Relaxed structures from a DFT study of In on Ir's site at the 1/2⟨110⟩ edge dislocation in Ir (Fm-3m)

They can include metastable forms and reference structures, such as a clean host or a free molecule. Learned potentials proposed many of the starting structures, and made any amorphous part.

The defect in the perfect supercell (InIr287), relaxed in PBEsol with the first 48 atoms held:
288
Lattice="21.6691 0 0 10.8345 19.9043 0 0 0 9.383" pbc="T T T"
Ir 5.417 6.635 0
Ir 8.126 6.635 0
Ir 10.835 6.635 0
Ir 13.543 6.635 0
Ir 9.48 2.212 0.782
Ir 17.606 8.846 0.782
Ir 20.315 8.846 0.782
Ir 23.023 8.846 0.782
Ir 20.315 15.481 0.782
Ir 8.126 4.423 1.564
Ir 10.835 4.423 1.564
Ir 18.96 11.058 1.564
Ir 21.669 11.058 1.564
Ir 9.48 0 2.346
Ir 6.772 6.635 2.346
Ir 9.48 6.635 2.346
Ir 12.189 6.635 2.346
Ir 20.315 13.27 2.346
Ir 16.252 8.846 3.128
Ir 18.96 8.846 3.128
Ir 21.669 8.846 3.128
Ir 24.378 8.846 3.128
Ir 9.48 4.423 3.91
Ir 20.315 11.058 3.91
Ir 5.417 6.635 4.692
Ir 8.126 6.635 4.692
Ir 10.835 6.635 4.692
Ir 13.543 6.635 4.692
Ir 9.48 2.212 5.473
Ir 17.606 8.846 5.473
Ir 20.315 8.846 5.473
Ir 23.023 8.846 5.473
Ir 20.315 15.481 5.473
Ir 8.126 4.423 6.255
Ir 10.835 4.423 6.255
Ir 18.96 11.058 6.255
Ir 21.669 11.058 6.255
Ir 9.48 0 7.037
Ir 6.772 6.635 7.037
Ir 9.48 6.635 7.037
Ir 12.189 6.635 7.037
Ir 20.315 13.27 7.037
Ir 16.252 8.846 7.819
Ir 18.96 8.846 7.819
Ir 21.669 8.846 7.819
Ir 24.378 8.846 7.819
Ir 9.48 4.423 8.601
Ir 20.315 11.058 8.601
Ir 0.026 0.042 0.013
Ir 2.715 0.003 0
Ir 5.422 0.003 0.001
Ir 8.129 0 -0.001
Ir 10.832 -0.001 -0.001
Ir 13.538 0.004 0.001
Ir 16.244 0.003 0
Ir 18.936 0.04 0.012
Ir 16.251 6.636 0
Ir 18.96 6.636 -0.001
Ir 21.669 6.637 0
Ir 24.379 6.637 0
Ir 8.124 13.263 0.001
Ir 10.835 13.263 0.001
Ir 13.544 13.268 0
Ir 16.253 13.268 0
Ir 18.962 13.269 -0.001
Ir 21.668 13.269 0
Ir 24.376 13.268 0
Ir 27.085 13.268 0
Ir 1.365 2.23 0.786
Ir 4.068 2.214 0.782
Ir 6.772 2.212 0.783
Ir 12.187 2.212 0.783
Ir 14.892 2.214 0.783
Ir 17.596 2.228 0.785
Ir 20.315 2.218 0.781
Ir 6.771 8.845 0.783
Ir 9.48 8.845 0.782
Ir 12.189 8.846 0.783
Ir 14.898 8.845 0.782
Ir 25.732 8.846 0.783
Ir 9.48 15.441 0.811
Ir 12.185 15.483 0.777
Ir 14.9 15.481 0.78
Ir 17.608 15.48 0.782
Ir 23.021 15.48 0.782
Ir 25.729 15.481 0.779
Ir 28.445 15.483 0.777
Ir 2.708 4.421 1.562
Ir 5.419 4.426 1.564
Ir 13.542 4.426 1.564
Ir 16.252 4.421 1.562
Ir 18.961 4.43 1.563
Ir 21.669 4.43 1.563
Ir 8.124 11.052 1.565
Ir 10.836 11.053 1.565
Ir 13.544 11.057 1.563
Ir 16.253 11.057 1.564
Ir 24.377 11.056 1.564
Ir 27.085 11.057 1.563
Ir 10.859 17.693 1.6
Ir 13.547 17.693 1.569
Ir 16.259 17.692 1.566
Ir 18.963 17.692 1.563
Ir 21.666 17.693 1.563
Ir 24.371 17.692 1.567
Ir 27.082 17.694 1.57
Ir 29.769 17.692 1.603
Ir 1.36 0.005 2.344
Ir 4.067 0.002 2.345
Ir 6.774 0.001 2.345
Ir 12.186 0.001 2.345
Ir 14.894 0.002 2.345
Ir 17.6 0.006 2.345
Ir 4.063 6.635 2.346
Ir 14.898 6.635 2.346
Ir 17.605 6.637 2.345
Ir 20.315 6.635 2.346
Ir 23.025 6.637 2.345
Ir 12.19 13.268 2.347
Ir 14.9 13.268 2.345
Ir 17.607 13.269 2.345
Ir 23.023 13.269 2.345
Ir 25.731 13.268 2.345
Ir 28.44 13.268 2.347
Ir 31.149 19.901 2.338
Ir 9.48 13.252 2.357
Ir 2.713 2.214 3.131
Ir 5.419 2.212 3.128
Ir 8.126 2.212 3.128
Ir 10.834 2.212 3.128
Ir 13.541 2.212 3.128
Ir 16.247 2.214 3.131
Ir 18.959 2.215 3.122
Ir 21.671 2.216 3.123
Ir 5.418 8.848 3.129
Ir 8.126 8.844 3.129
Ir 10.834 8.844 3.129
Ir 13.542 8.847 3.129
Ir 10.837 15.479 3.132
Ir 13.548 15.478 3.124
Ir 16.254 15.48 3.127
Ir 18.961 15.481 3.127
Ir 21.668 15.481 3.127
Ir 24.375 15.48 3.126
Ir 27.082 15.478 3.125
Ir 29.793 15.478 3.132
Ir 4.065 4.425 3.909
Ir 6.772 4.423 3.91
Ir 12.188 4.423 3.91
Ir 14.895 4.425 3.91
Ir 17.605 4.426 3.909
Ir 20.315 4.421 3.911
Ir 23.025 4.426 3.909
Ir 6.77 11.055 3.91
Ir 9.48 11.059 3.908
Ir 12.19 11.055 3.91
Ir 14.899 11.056 3.909
Ir 17.607 11.058 3.909
Ir 23.023 11.058 3.909
Ir 25.73 11.056 3.909
Ir 12.212 17.692 3.91
Ir 14.908 17.693 3.909
Ir 17.609 17.693 3.909
Ir 20.315 17.693 3.909
Ir 23.021 17.692 3.91
Ir 25.721 17.692 3.909
Ir 28.418 17.693 3.909
Ir 31.149 17.693 3.909
Ir 0.002 0.003 4.686
Ir 2.713 0.003 4.693
Ir 5.42 0.001 4.692
Ir 8.127 0.001 4.691
Ir 10.834 0.001 4.691
Ir 13.541 0.001 4.692
Ir 16.247 0.003 4.694
Ir 18.958 0.002 4.686
Ir 16.253 6.633 4.691
Ir 18.961 6.637 4.69
Ir 21.669 6.637 4.69
Ir 24.377 6.633 4.69
Ir 8.123 13.265 4.696
Ir 10.836 13.265 4.696
Ir 13.548 13.267 4.688
Ir 16.254 13.269 4.691
Ir 18.961 13.27 4.691
Ir 21.669 13.269 4.691
Ir 24.376 13.268 4.691
Ir 27.082 13.267 4.688
Ir 1.355 2.213 5.472
Ir 4.064 2.213 5.473
Ir 6.772 2.212 5.474
Ir 12.188 2.212 5.474
Ir 14.895 2.213 5.473
Ir 17.605 2.212 5.472
Ir 20.315 2.228 5.462
Ir 6.77 8.844 5.474
Ir 9.48 8.846 5.473
Ir 12.19 8.844 5.474
Ir 14.897 8.847 5.473
Ir 25.732 8.846 5.473
Ir 9.481 15.484 5.481
Ir 12.195 15.475 5.474
Ir 14.901 15.479 5.474
Ir 17.609 15.48 5.473
Ir 23.021 15.48 5.473
Ir 25.728 15.479 5.473
Ir 28.435 15.476 5.474
Ir 10.861 17.693 6.215
Ir 13.548 17.691 6.248
Ir 27.083 17.692 6.249
Ir 29.771 17.692 6.218
Ir 2.709 4.424 6.255
Ir 5.418 4.425 6.255
Ir 13.542 4.424 6.255
Ir 16.25 4.424 6.255
Ir 18.959 4.428 6.254
Ir 21.67 4.428 6.254
Ir 8.126 11.051 6.256
Ir 10.834 11.051 6.256
Ir 13.543 11.06 6.257
Ir 16.253 11.055 6.255
Ir 24.376 11.055 6.255
Ir 27.087 11.06 6.257
Ir 16.259 17.693 6.252
Ir 18.964 17.692 6.255
Ir 21.667 17.693 6.255
Ir 24.371 17.693 6.252
Ir 4.066 0.001 7.039
Ir 6.774 0.001 7.037
Ir 12.187 0.001 7.037
Ir 14.895 0 7.038
Ir 20.316 0.04 7.008
Ir 4.063 6.635 7.037
Ir 14.897 6.636 7.037
Ir 17.605 6.635 7.036
Ir 20.314 6.636 7.037
Ir 23.024 6.636 7.036
Ir 9.48 13.263 7.037
Ir 12.2 13.252 7.033
Ir 14.903 13.267 7.036
Ir 17.608 13.269 7.036
Ir 23.022 13.269 7.036
Ir 25.727 13.267 7.036
Ir 28.43 13.251 7.032
Ir 12.184 19.902 7.041
Ir 28.445 19.902 7.041
Ir 2.71 2.213 7.819
Ir 5.419 2.213 7.819
Ir 8.127 2.212 7.819
Ir 10.833 2.212 7.82
Ir 13.542 2.212 7.819
Ir 16.25 2.213 7.819
Ir 18.959 2.218 7.817
Ir 21.671 2.218 7.817
Ir 5.416 8.844 7.819
Ir 8.126 8.844 7.819
Ir 10.835 8.845 7.82
Ir 13.544 8.845 7.819
Ir 10.859 15.441 7.806
Ir 29.769 15.439 7.806
Ir 13.551 15.478 7.819
Ir 16.257 15.477 7.817
Ir 18.962 15.482 7.819
Ir 21.667 15.481 7.819
Ir 24.373 15.478 7.818
Ir 27.08 15.478 7.818
Ir 4.065 4.424 8.6
Ir 6.772 4.423 8.601
Ir 12.188 4.423 8.601
Ir 14.896 4.424 8.6
Ir 17.605 4.429 8.599
Ir 20.315 4.425 8.6
Ir 23.025 4.429 8.599
Ir 6.77 11.052 8.602
Ir 9.48 11.056 8.602
Ir 12.19 11.052 8.603
Ir 14.899 11.057 8.602
Ir 17.607 11.058 8.601
Ir 23.023 11.058 8.601
Ir 25.73 11.057 8.602
Ir 12.243 17.693 8.6
Ir 14.919 17.693 8.599
Ir 17.601 17.693 8.601
Ir 20.315 17.693 8.601
Ir 23.029 17.693 8.601
Ir 25.711 17.692 8.602
Ir 28.387 17.693 8.601
In 31.149 17.693 8.601
